DFT results

| Formula | System | Functional | Remark | Result |
|---|---|---|---|---|
| Al(CH3)3I* + MoO2I* → Al(CH3)2I* + MoO2(CH3)I* on Mo(111) | - | rev-vdW-DF2 | this method puts whole depositions too far uphill; a pose with a barely broken bond is lower | reaction energy for separately adsorbed reactants and products -1.35 eV |
| breaking of the Si-O bond of Si(OH)3-OH by the OH⁻ anion in aqueous medium | 1 further explicit water, etchant at 1 mol/L, associative path | LC-ωPBE-D3(BJ)/SMD//B3LYP-D4 | this method missed its lab check; with so few waters the separated reactants lie too high, so the etchant seems too reactive | G_rel of the reactant complex (RC) at 25 °C, with the infinitely separated reactants set to zero -23.3 kJ mol⁻¹; free energy of TS1 (Si–O formation with H transfer) relative to the isolated reactants at 25 °C 26.9 kJ mol⁻¹; ΔG of the adduct intermediate with respect to the separate reactants at 25 °C -10.2 kJ mol⁻¹; ΔG‡ of the second TS (Si–O scission with H transfer, 25 °C) measured from the separated reactants 26.7 kJ mol⁻¹; G_rel of the product complex (25 °C, reference: infinitely separated reactants) -22.2 kJ mol⁻¹ |